DFT results

MgPd5As2 in C2/m by r2SCAN → imaginary part of the interband dielectric function at 0.5 eV 66, imaginary part of the interband dielectric function at 0.75 eV 53, imaginary part of the interband dielectric function at 1 eV 34, imaginary part of the interband dielectric function at 1.25 eV 30, imaginary part of the interband dielectric function at 1.5 eV 25, imaginary part of the interband dielectric function at 2 eV 17
Fe4Rh5 in I4/mmm by r2SCAN → imaginary part of the interband dielectric function at 3 eV 16, imaginary part of the interband dielectric function at 5 eV 6.4
ZrRhCu in Cmcm by r2SCAN → imaginary part of the interband dielectric function at 0.5 eV 112, imaginary part of the interband dielectric function at 0.75 eV 47, imaginary part of the interband dielectric function at 1 eV 29, imaginary part of the interband dielectric function at 1.25 eV 21, imaginary part of the interband dielectric function at 1.5 eV 23, imaginary part of the interband dielectric function at 2 eV 20
Ba2Ag6AuZn in C2/m by r2SCAN → imaginary part of the interband dielectric function at 0.5 eV 72, imaginary part of the interband dielectric function at 0.75 eV 43, imaginary part of the interband dielectric function at 1 eV 36, imaginary part of the interband dielectric function at 1.25 eV 28, imaginary part of the interband dielectric function at 1.5 eV 19, imaginary part of the interband dielectric function at 2 eV 10
monoclinic OsGe2 in C2/m, no. 12 by r2SCAN → imaginary part of the interband dielectric function at 0.5 eV 7.9, imaginary part of the interband dielectric function at 0.75 eV 8.4, imaginary part of the interband dielectric function at 1 eV 6.6, imaginary part of the interband dielectric function at 1.25 eV 5.7, imaginary part of the interband dielectric function at 1.5 eV 6.9, imaginary part of the interband dielectric function at 2 eV 9.0
Sr4Pt3Bi8 in P-4m2 by r2SCAN+rVV10 → imaginary part of the interband dielectric function at 0.5 eV 65, imaginary part of the interband dielectric function at 0.75 eV 39, imaginary part of the interband dielectric function at 1 eV 27, imaginary part of the interband dielectric function at 1.25 eV 16, imaginary part of the interband dielectric function at 1.5 eV 12, imaginary part of the interband dielectric function at 2 eV 5.6
tetragonal Au2MnSn in P4/mmm, no. 123 by r2SCAN → imaginary part of the interband dielectric function at 3 eV 12, imaginary part of the interband dielectric function at 5 eV 5.7
tetragonal Ni2RhAu in P4/mmm, no. 123 by r2SCAN → imaginary part of the interband dielectric function at 0.5 eV 109, imaginary part of the interband dielectric function at 0.75 eV 78, imaginary part of the interband dielectric function at 1 eV 58, imaginary part of the interband dielectric function at 1.25 eV 43, imaginary part of the interband dielectric function at 1.5 eV 32, imaginary part of the interband dielectric function at 2 eV 22
tetragonal YCr2Si2C in P4/mmm, no. 123 by r2SCAN → imaginary part of the interband dielectric function at 0.5 eV 57, imaginary part of the interband dielectric function at 0.75 eV 53, imaginary part of the interband dielectric function at 1 eV 35, imaginary part of the interband dielectric function at 1.25 eV 23, imaginary part of the interband dielectric function at 1.5 eV 21, imaginary part of the interband dielectric function at 2 eV 14
orthorhombic Ca4AgGa3 in Pmm2, no. 25 by r2SCAN → imaginary part of the interband dielectric function at 0.5 eV 49, imaginary part of the interband dielectric function at 0.75 eV 29, imaginary part of the interband dielectric function at 1 eV 29, imaginary part of the interband dielectric function at 1.25 eV 25, imaginary part of the interband dielectric function at 1.5 eV 17, imaginary part of the interband dielectric function at 2 eV 13
La2Zn5In in Cmcm by r2SCAN → imaginary part of the interband dielectric function at 3 eV 11, imaginary part of the interband dielectric function at 5 eV 8.0
monoclinic Ca3Ru2Ge4 in C2/m, no. 12 by r2SCAN → imaginary part of the interband dielectric function at 3 eV 10, imaginary part of the interband dielectric function at 5 eV 6.9
MgAg6Zn8 in R-3 by r2SCAN → imaginary part of the interband dielectric function at 0.5 eV 97, imaginary part of the interband dielectric function at 0.75 eV 74, imaginary part of the interband dielectric function at 1 eV 67, imaginary part of the interband dielectric function at 1.25 eV 47, imaginary part of the interband dielectric function at 1.5 eV 31, imaginary part of the interband dielectric function at 2 eV 15
orthorhombic FeB4 in Immm, no. 71 by r2SCAN → imaginary part of the interband dielectric function at 0.5 eV 4.4, imaginary part of the interband dielectric function at 0.75 eV 4.5, imaginary part of the interband dielectric function at 1 eV 5.1, imaginary part of the interband dielectric function at 1.25 eV 5.9, imaginary part of the interband dielectric function at 1.5 eV 6.9, imaginary part of the interband dielectric function at 2 eV 9.9
hexagonal Sc3Rh2PdSn3 in P-62m, no. 189 by r2SCAN → imaginary part of the interband dielectric function at 3 eV 18, imaginary part of the interband dielectric function at 5 eV 9.7
orthorhombic Ca2YRh in Amm2, no. 38 by r2SCAN+rVV10 → imaginary part of the interband dielectric function at 3 eV 7.0, imaginary part of the interband dielectric function at 5 eV 3.9
orthorhombic Ca4Pd3Au in Pmm2, no. 25 by r2SCAN → imaginary part of the interband dielectric function at 0.5 eV 20, imaginary part of the interband dielectric function at 0.75 eV 25, imaginary part of the interband dielectric function at 1 eV 26, imaginary part of the interband dielectric function at 1.25 eV 23, imaginary part of the interband dielectric function at 1.5 eV 21, imaginary part of the interband dielectric function at 2 eV 13
tetragonal NiRh2 in P4/nmm, no. 129 by r2SCAN → imaginary part of the interband dielectric function at 3 eV 15, imaginary part of the interband dielectric function at 5 eV 4.3
LiErGe in P-62m by r2SCAN → imaginary part of the interband dielectric function at 0.5 eV 13, imaginary part of the interband dielectric function at 0.75 eV 7.8, imaginary part of the interband dielectric function at 1 eV 9.4, imaginary part of the interband dielectric function at 1.25 eV 13, imaginary part of the interband dielectric function at 1.5 eV 16, imaginary part of the interband dielectric function at 2 eV 22
orthorhombic BaSr2Zn4 in Immm, no. 71 by r2SCAN → imaginary part of the interband dielectric function at 0.5 eV 68, imaginary part of the interband dielectric function at 0.75 eV 60, imaginary part of the interband dielectric function at 1 eV 35, imaginary part of the interband dielectric function at 1.25 eV 22, imaginary part of the interband dielectric function at 1.5 eV 17, imaginary part of the interband dielectric function at 2 eV 7.6
orthorhombic ZnPt2AuO6 in Cmmm, no. 65 by r2SCAN → imaginary part of the interband dielectric function at 0.5 eV 4.7, imaginary part of the interband dielectric function at 0.75 eV 1.5, imaginary part of the interband dielectric function at 1 eV 0.64, imaginary part of the interband dielectric function at 1.25 eV 0.65, imaginary part of the interband dielectric function at 1.5 eV 0.70, imaginary part of the interband dielectric function at 2 eV 0.49
tetragonal Ca2HfRh4As3 in P-4m2, no. 115 by r2SCAN → imaginary part of the interband dielectric function at 3 eV 14, imaginary part of the interband dielectric function at 5 eV 8.0
tetragonal SrNiAgGe in P4/nmm, no. 129 by r2SCAN → imaginary part of the interband dielectric function at 0.5 eV 53, imaginary part of the interband dielectric function at 0.75 eV 31, imaginary part of the interband dielectric function at 1 eV 20, imaginary part of the interband dielectric function at 1.25 eV 16, imaginary part of the interband dielectric function at 1.5 eV 12, imaginary part of the interband dielectric function at 2 eV 9.4
orthorhombic Y2Ir2Al in Immm, no. 71 by r2SCAN → imaginary part of the interband dielectric function at 3 eV 16, imaginary part of the interband dielectric function at 5 eV 7.1